Computed values

When diffusion of the interstitial C along the Σ5 (310)[001] symmetric tilt grain boundary in fluorite CoSi2 is calculated with DFT (r2SCAN) (remark: not checked against measurements; the defect's lowest form includes an antisite, and might come apart; some host atoms leave their sites in the lowest form), the minimum migration barrier over directions, relative to the bulk value is 0.14 eV and the migration barrier in the easiest direction minus the bulk's, plus the segregation energy is -1.19 eV. When diffusion of the pair of substitutional Si and a vacancy on Ta sites along the (11-21) twin boundary in WC-type TaN is calculated with DFT (r2SCAN) (remark: not checked against measurements; not relaxed in its magnetic state), the minimum migration barrier over directions, relative to the bulk value is -0.72 eV and the migration barrier in the easiest direction minus the bulk's, plus the segregation energy is -3.52 eV. When diffusion of the pair of substitutional Ru and a vacancy on Al sites along the Σ5 (310)[001] symmetric tilt grain boundary in CsCl-type RhAl is calculated with RPBE (remark: not checked against measurements; a path might leave an antisite behind; not relaxed in its magnetic state; a lower path may exist), the minimum migration barrier over directions, relative to the bulk value is -2.28 eV and the migration barrier in the easiest direction minus the bulk's, plus the segregation energy is -3.57 eV.